DFT results

With HSE06+SOC, we obtain for p-type conduction in Ca2(BO3)Cl in #14 (remark: The holes are so heavy that they may hop rather than move in bands, which the calculation assumes) a 600 K Seebeck coefficient when doped to 1e+18 carriers per cubic centimeter of 780 μV/K, a 600 K Seebeck coefficient when doped to 1e+19 carriers per cubic centimeter of 581 μV/K, a 600 K Seebeck coefficient when doped to 1e+20 carriers per cubic centimeter of 383 μV/K and a 600 K Seebeck coefficient when doped to 1e+21 carriers per cubic centimeter of 184 μV/K.

Calculations on free carriers (electrons) in AgP15 in #2 with r²SCAN+SOC (remark: The undoped crystal's own electrons and holes change the coefficient by 10 μV/K or more up to 10¹⁸ per cm³ at 900 K, and the second set's often at heavier doping and lower temperature too. Those values hang on the gap, and on giving electrons and holes the same relaxation time. r2SCAN usually makes a gap too narrow. HSE06 gives these bands a gap of 1.64 eV) yield a 600 K Seebeck coefficient when doped to 1e+18 carriers per cubic centimeter of -644 μV/K, a 600 K Seebeck coefficient when doped to 1e+19 carriers per cubic centimeter of -447 μV/K, a 600 K Seebeck coefficient when doped to 1e+20 carriers per cubic centimeter of -259 μV/K and a 600 K Seebeck coefficient when doped to 1e+21 carriers per cubic centimeter of -104 μV/K.

With r²SCAN+SOC, we obtain for holes in Na2BO2(OH) in Pnma a 600 K Seebeck coefficient when doped to 1e+18 carriers per cubic centimeter of 795 μV/K, a 600 K Seebeck coefficient when doped to 1e+19 carriers per cubic centimeter of 597 μV/K, a 600 K Seebeck coefficient when doped to 1e+20 carriers per cubic centimeter of 399 μV/K and a 600 K Seebeck coefficient when doped to 1e+21 carriers per cubic centimeter of 202 μV/K.

Calculations on free carriers (electrons) in Sr4CaO5 in #87 with r²SCAN+SOC yield a 600 K Seebeck coefficient when doped to 1e+18 carriers per cubic centimeter of -611 μV/K, a 600 K Seebeck coefficient when doped to 1e+19 carriers per cubic centimeter of -414 μV/K, a 600 K Seebeck coefficient when doped to 1e+20 carriers per cubic centimeter of -222 μV/K and a 600 K Seebeck coefficient when doped to 1e+21 carriers per cubic centimeter of -68 μV/K.

With r²SCAN+SOC, we obtain for free carriers (electrons) in BaCa2O3 in #164 a 600 K Seebeck coefficient when doped to 1e+18 carriers per cubic centimeter of -634 μV/K, a 600 K Seebeck coefficient when doped to 1e+19 carriers per cubic centimeter of -436 μV/K, a 600 K Seebeck coefficient when doped to 1e+20 carriers per cubic centimeter of -244 μV/K and a 600 K Seebeck coefficient when doped to 1e+21 carriers per cubic centimeter of -87 μV/K.

Calculations on p-type conduction in Tl2Au2P2Se6 in #12 with HSE06+SOC yield a 600 K Seebeck coefficient when doped to 1e+18 carriers per cubic centimeter of 648 μV/K, a 600 K Seebeck coefficient when doped to 1e+19 carriers per cubic centimeter of 450 μV/K, a 600 K Seebeck coefficient when doped to 1e+20 carriers per cubic centimeter of 257 μV/K and a 600 K Seebeck coefficient when doped to 1e+21 carriers per cubic centimeter of 83 μV/K.

Calculations on free carriers (electrons) in ilmenite CdTiO3 with r²SCAN+SOC yield a 600 K Seebeck coefficient when doped to 1e+18 carriers per cubic centimeter of -784 μV/K, a 600 K Seebeck coefficient when doped to 1e+19 carriers per cubic centimeter of -585 μV/K, a 600 K Seebeck coefficient when doped to 1e+20 carriers per cubic centimeter of -387 μV/K and a 600 K Seebeck coefficient when doped to 1e+21 carriers per cubic centimeter of -188 μV/K.

With HSE06+SOC, we obtain for p-type conduction in Ba2SnSbP in #11 a 600 K Seebeck coefficient when doped to 1e+18 carriers per cubic centimeter of -115 μV/K, a 600 K Seebeck coefficient when doped to 1e+19 carriers per cubic centimeter of 150 μV/K, a 600 K Seebeck coefficient when doped to 1e+20 carriers per cubic centimeter of 193 μV/K and a 600 K Seebeck coefficient when doped to 1e+21 carriers per cubic centimeter of 33 μV/K.

With HSE06+SOC, we obtain for free carriers (electrons) in Zn2AlAsO6 in #15 a 600 K Seebeck coefficient when doped to 1e+18 carriers per cubic centimeter of -441 μV/K, a 600 K Seebeck coefficient when doped to 1e+19 carriers per cubic centimeter of -248 μV/K and a 600 K Seebeck coefficient when doped to 1e+20 carriers per cubic centimeter of -89 μV/K.

With r²SCAN+SOC, we obtain for p-type conduction in NdPdAs in #194 (remark: The undoped crystal's own electrons and holes change the coefficient by 10 μV/K or more up to 10²⁰ per cm³ at 300 K, up to 10²¹ at 600 K and up to 10²¹ at 900 K, and the second set's often at heavier doping and lower temperature too. Those values, of which some even have their sign reversed, hang on the overlap, and on giving electrons and holes the same relaxation time. r2SCAN can close a real gap. In the DFT code and without spin-orbit coupling, HSE06 gives these bands no gap) a 600 K Seebeck coefficient when doped to 1e+18 carriers per cubic centimeter of -13 μV/K, a 600 K Seebeck coefficient when doped to 1e+19 carriers per cubic centimeter of -13 μV/K, a 600 K Seebeck coefficient when doped to 1e+20 carriers per cubic centimeter of -10 μV/K and a 600 K Seebeck coefficient when doped to 1e+21 carriers per cubic centimeter of 15 μV/K.

With HSE06+SOC, we obtain for p-type conduction in BiSe2 in #12 a 600 K Seebeck coefficient when doped to 1e+18 carriers per cubic centimeter of 391 μV/K, a 600 K Seebeck coefficient when doped to 1e+19 carriers per cubic centimeter of 436 μV/K, a 600 K Seebeck coefficient when doped to 1e+20 carriers per cubic centimeter of 252 μV/K and a 600 K Seebeck coefficient when doped to 1e+21 carriers per cubic centimeter of 92 μV/K.

With HSE06+SOC, we obtain for p-type conduction in hexagonal antiperovskite Ba3SbN a 600 K Seebeck coefficient when doped to 1e+18 carriers per cubic centimeter of 466 μV/K, a 600 K Seebeck coefficient when doped to 1e+19 carriers per cubic centimeter of 277 μV/K, a 600 K Seebeck coefficient when doped to 1e+20 carriers per cubic centimeter of 130 μV/K and a 600 K Seebeck coefficient when doped to 1e+21 carriers per cubic centimeter of 68 μV/K.

Calculations on electrons in LiSr3SbO6 in R-3c with HSE06+SOC yield a 600 K Seebeck coefficient when doped to 1e+18 carriers per cubic centimeter of -469 μV/K, a 600 K Seebeck coefficient when doped to 1e+19 carriers per cubic centimeter of -274 μV/K and a 600 K Seebeck coefficient when doped to 1e+20 carriers per cubic centimeter of -107 μV/K.

Calculations on p-type conduction in SnSe3 in #11 with r²SCAN+SOC (remark: The undoped crystal's own electrons and holes change the coefficient by 10 μV/K or more up to 10²⁰ per cm³ at 300 K, up to 10²⁰ at 600 K and up to 10²¹ at 900 K, and the second set's often at heavier doping and lower temperature too. Those values hang on the overlap, and on giving electrons and holes the same relaxation time. r2SCAN can close a real gap. HSE06 gives these bands no gap) yield a 600 K Seebeck coefficient when doped to 1e+18 carriers per cubic centimeter of 18 μV/K, a 600 K Seebeck coefficient when doped to 1e+19 carriers per cubic centimeter of 19 μV/K, a 600 K Seebeck coefficient when doped to 1e+20 carriers per cubic centimeter of 24 μV/K and a 600 K Seebeck coefficient when doped to 1e+21 carriers per cubic centimeter of 30 μV/K.

Calculations on electrons in CaLaON in P4/mmm with HSE06+SOC yield a 600 K Seebeck coefficient when doped to 1e+18 carriers per cubic centimeter of -492 μV/K, a 600 K Seebeck coefficient when doped to 1e+19 carriers per cubic centimeter of -297 μV/K and a 600 K Seebeck coefficient when doped to 1e+20 carriers per cubic centimeter of -128 μV/K.

With HSE06+SOC, we obtain for holes in ZnH2Se2O8 in P21/c (remark: The holes are so heavy that they may hop rather than move in bands, which the calculation assumes) a 600 K Seebeck coefficient when doped to 1e+18 carriers per cubic centimeter of 803 μV/K, a 600 K Seebeck coefficient when doped to 1e+19 carriers per cubic centimeter of 605 μV/K, a 600 K Seebeck coefficient when doped to 1e+20 carriers per cubic centimeter of 407 μV/K and a 600 K Seebeck coefficient when doped to 1e+21 carriers per cubic centimeter of 212 μV/K.

Calculations on p-type conduction in Sr5Ga6O14 in #14 with r²SCAN+SOC (remark: The holes are so heavy that they may hop rather than move in bands, which the calculation assumes) yield a 600 K Seebeck coefficient when doped to 1e+18 carriers per cubic centimeter of 777 μV/K, a 600 K Seebeck coefficient when doped to 1e+19 carriers per cubic centimeter of 578 μV/K, a 600 K Seebeck coefficient when doped to 1e+20 carriers per cubic centimeter of 380 μV/K and a 600 K Seebeck coefficient when doped to 1e+21 carriers per cubic centimeter of 178 μV/K.

With r²SCAN+SOC, we obtain for p-type conduction in mullite-type Bi2Ga4O9 a 600 K Seebeck coefficient when doped to 1e+18 carriers per cubic centimeter of 830 μV/K, a 600 K Seebeck coefficient when doped to 1e+19 carriers per cubic centimeter of 632 μV/K, a 600 K Seebeck coefficient when doped to 1e+20 carriers per cubic centimeter of 433 μV/K and a 600 K Seebeck coefficient when doped to 1e+21 carriers per cubic centimeter of 233 μV/K.

Calculations on p-type conduction in olivine-type Mg2SiS4 with r²SCAN+SOC yield a 600 K Seebeck coefficient when doped to 1e+18 carriers per cubic centimeter of 617 μV/K, a 600 K Seebeck coefficient when doped to 1e+19 carriers per cubic centimeter of 420 μV/K, a 600 K Seebeck coefficient when doped to 1e+20 carriers per cubic centimeter of 233 μV/K and a 600 K Seebeck coefficient when doped to 1e+21 carriers per cubic centimeter of 108 μV/K.

Calculations on holes in ScPSe2S2 in P-1 with HSE06+SOC yield a 600 K Seebeck coefficient when doped to 1e+18 carriers per cubic centimeter of 721 μV/K, a 600 K Seebeck coefficient when doped to 1e+19 carriers per cubic centimeter of 522 μV/K, a 600 K Seebeck coefficient when doped to 1e+20 carriers per cubic centimeter of 326 μV/K and a 600 K Seebeck coefficient when doped to 1e+21 carriers per cubic centimeter of 148 μV/K.

Calculations on free carriers (electrons) in Ta3Sb in #223 with r²SCAN+SOC (remark: The undoped crystal's own electrons and holes change the coefficient by 10 μV/K or more up to 10²¹ per cm³ at 300 K, up to 10²¹ at 600 K and up to 10²¹ at 900 K, and the second set's often at heavier doping and lower temperature too. Those values, of which some even have their sign reversed, hang on the overlap, and on giving electrons and holes the same relaxation time. HSE06 gives these bands no gap) yield a 600 K Seebeck coefficient when doped to 1e+18 carriers per cubic centimeter of 12 μV/K, a 600 K Seebeck coefficient when doped to 1e+19 carriers per cubic centimeter of 12 μV/K, a 600 K Seebeck coefficient when doped to 1e+20 carriers per cubic centimeter of 9 μV/K and a 600 K Seebeck coefficient when doped to 1e+21 carriers per cubic centimeter of -20 μV/K.

Calculations on holes in La6MgSn2S14 in P3 with HSE06+SOC yield a 600 K Seebeck coefficient when doped to 1e+18 carriers per cubic centimeter of 587 μV/K, a 600 K Seebeck coefficient when doped to 1e+19 carriers per cubic centimeter of 390 μV/K, a 600 K Seebeck coefficient when doped to 1e+20 carriers per cubic centimeter of 209 μV/K and a 600 K Seebeck coefficient when doped to 1e+21 carriers per cubic centimeter of 83 μV/K.

With HSE06+SOC, we obtain for electrons in Ca4Te2SeS in P2/m a 600 K Seebeck coefficient when doped to 1e+18 carriers per cubic centimeter of -576 μV/K, a 600 K Seebeck coefficient when doped to 1e+19 carriers per cubic centimeter of -379 μV/K, a 600 K Seebeck coefficient when doped to 1e+20 carriers per cubic centimeter of -191 μV/K and a 600 K Seebeck coefficient when doped to 1e+21 carriers per cubic centimeter of -58 μV/K.

With HSE06+SOC, we obtain for p-type conduction in SrCaZnSb2 in #36 a 600 K Seebeck coefficient when doped to 1e+18 carriers per cubic centimeter of 354 μV/K, a 600 K Seebeck coefficient when doped to 1e+19 carriers per cubic centimeter of 254 μV/K and a 600 K Seebeck coefficient when doped to 1e+20 carriers per cubic centimeter of 114 μV/K.